According to PBE+U, Na2VSi3O9 [R3] has a volume per atom of 13.5 Å³/atom.

According to PBE, Ti2Mn2GaC3 [P63/mmc] has a volume per atom of 10.7 Å³/atom.

At the HSE03 level, ordered Ge0.5Sn2.5N4 [Pm] shows a computed Eg of 1.09 eV.

According to HSE06, a two-dimensional (2D) nanosheet of AlVTe4 (both in-plane lattice constants changed by +1.6%) (remark: doubtful: this k-mesh is coarse for a metal) has a work function of 5.01 eV.